r2SCAN meta-GGA run on CaGe(PO4)2 (C2/c), (20-1) surface, ending in half a plane of CaO2 over 2 O, P, GeO2, P, 2 O, CaO2 and 2 O, from the bulk band edges finished: electron affinity = 3.09 eV